Calculated properties

Cu2AlGaSe2Te2 (C2) was studied in PBEsol+D3(BJ), where its average volume per atom equals 23.3 Å³ per atom.

SrAs2Se4 (P1) was studied in r²SCAN, where its ρ_calc equals 4.411 g/cm³, its mean NN distance equals 2.471 Å, its a equals 5.941 Å, its b-axis lattice constant equals 6.151 Å, its lattice constant c equals 6.221 Å and its nearest-neighbor distance averaged over Se atoms equals 2.389 Å.

Within BEEF-vdW, SnSi4Ge2C (Cm) is found to have a ΔH_mix relative to SnSi6C (Cm) and SnGe6C (Cm) of 19.04 meV atom⁻¹.

Within PET-MAD-S 1.6 (machine-learned potential), B4N3P (Cm) is found to have a bulk modulus B of 274 GPa.

Within GGA-PBEsol, K2InLiTeSe (I212121) (using the K2NaLiTeSe cell parameters) (remark: without LO-TO splitting) is found to have a highest optical phonon frequency at Γ of 305 cm-1.

Within PBEsol+SOC, NiGaO3 (P63/mmc) is found to have a DOS within ~0.2 eV of EF of 0.257 states/eV per atom, a maximum spin magnetic moment on a single atom of 0.743 Bohr magnetons and a maximum magnitude of the site-projected orbital moment of 0.071 Bohr magnetons.

EuCuSF (P4/nmm) was studied in r²SCAN (remark: without LO-TO splitting), where its highest optical phonon frequency at Γ equals 323 cm-1.

MgLu3O (Pm-3m) was studied in GGA-PBEsol, where its direction-averaged ωp equals 3.373 eV, its ⟨ρλ⟩ (orientational average) equals 19.18 10⁻¹⁶ Ω m², its Poisson's ratio (Voigt–Reuss–Hill average) equals 0.219, its aggregate compressional wave velocity VP equals 4.101 km s⁻¹, its speed of sound (shear waves, polycrystal) equals 2.460 km s⁻¹ and its elastic Debye temperature θD equals 298.2 K.

ordered Zr0.5Ti0.5Te2 (P2/m) was studied in r2SCAN+rVV10, where its average volume per atom equals 29.0 Å³ per atom.

TiNbP2 (R3m) was studied in GGA-PBEsol, where its formation enthalpy equals -1.10 eV per atom.

Within HSE, TiPdAl (P63/mmc) (+1% biaxial strain in the (0001) plane) is found to have a calculated band gap of 0.00 eV.

Within HSE, CoAl4 (R-3m) (remark: doubtful: the run may have ended in a false, metastable or unconverged electronic or spin state) is found to have a formation enthalpy of -0.10 eV per atom. As measured, CoAl4 (phase not stated) has a formation enthalpy of -38.5 kcal/mol (298 K).